First-principles data

α-cristobalite SiO2(101) with 4.9 NH2 per nm², etch step (*O)SiF3 + HCl(g) → *OH + SiClF3(g) (HCl breaking the last Si-O back bond; once the site has reacted with 2 HF), 1.63 nm² cell
functional: HSE06-D3(BJ)//r²SCAN+rVV10
remark: not checked against measurements; a better way to the gas may need less; the surface is metastable, as it has a lower form
desorption energy E_des of the volatile product: 0.46 eV

bare α-Al2O3(1-102) slab, etch step *OH + *OH → *O + H2O(g) (H2O forming from OH and a neighbouring OH; once the site has reacted with 2 HCl), 1.22 nm² surface cell
functional: HSE06-D3(BJ)//r²SCAN+rVV10
remark: not checked against measurements; a better way to the gas may need less
desorption energy E_des of the volatile product: 2.47 eV

hydroxylated m-ZrO2(-111) with 4.5 bridging OH groups per nm², reaction O-H* + O-ZrBr3* → (O)2ZrBr2* + HBr (later ligand exchange; following O-H* + ZrBr4 → O-ZrBr3* + HBr; the grafted Zr is bonded to two O and one OH of the surface), 1.33 nm² surface cell
functional: rev-vdW-DF2//r²SCAN+rVV10
remark: not checked against measurements; may be largely strain
desorption energy E_des (gaseous product): 0.48 eV

H/Si(110) at a coverage of one H on every top-layer Si atom, etch step (*Si)(*SiH)2SiH + Br(g) → (*Si)(*SiH)2Si• + HBr(g) (Br• taking H), 1.25 nm² surface cell
functional: HSE06-D3(BJ)//r²SCAN+rVV10 with a ωB97M-V cluster correction
remark: not checked against measurements
desorption energy E_des of the volatile product: 0.16 eV

hydroxylated anatase TiO2(001) carrying 4.7 singly coordinated OH per nm², etch step *Ti + *OH + HCl(g) → *Ti-Cl + H2O(g) (HCl turning OH into H2O), 1.28 nm² surface cell
functional: HSE06-D3(BJ)//r²SCAN+rVV10
remark: not checked against measurements; a better way to the gas may need less
desorption energy of the product molecule: 1.75 eV

β-phase Si3N4 (0001) surface functionalized with NH2 at 6.0 groups/nm² and NH at 6.0 groups/nm², etch step (*N)2(*NH)Si(OH) + H2O(g) + H2O(g) → (*N)(*NH)Si(OH)2 + *NH + H2O(g) (H2O breaking the Si-N back bond (to *N), with a second H2O as the proton's relay), 1.50 nm² surface cell
functional: RPBE//r²SCAN+rVV10
remark: not checked against measurements; a better way to the gas may need less
desorption energy E_des of the volatile product: 0.05 eV